FeMoPPb (No. 6) by PET-OMat-S (machine-learned potential) → lowest q = 0 optical phonon frequency ν_opt (minus sign if imaginary) 57.78 cm-1
ScBi2FeO6 (R3), +2.25% biaxial strain in the (0001) plane by PET-OMat-S (machine-learned potential) (remark: not the ground state) → lowest q = 0 optical phonon frequency ν_opt (minus sign if imaginary) 70.92 cm-1
InAuPdZr (No. 99) by PET-OMat-S (machine-learned potential) → lowest q = 0 optical phonon frequency ν_opt (minus sign if imaginary) 60.92 cm-1
PbSrO2 (No. 123) by DFT (PBE) → lowest q = 0 optical phonon frequency ν_opt (minus sign if imaginary) -96.77 cm-1